At the r2SCAN ΔSCF on r2SCAN+rVV10 geometries level, a surface As atom (bonded to 3 In, and to W of the adsorbate; 0.4 Å below the adsorbate-free surface's top heavy atom) beside the adsorbed product of the step WF6 → WF5* + F* on bare InAs(110) surface (adsorption density 0.64 nm⁻²) (remark: its lab check passed, but had no case like this; the product may have lower forms) shows an initial-state contribution to the As 3d5/2 core-level shift relative to the substrate peak of 0.10 eV.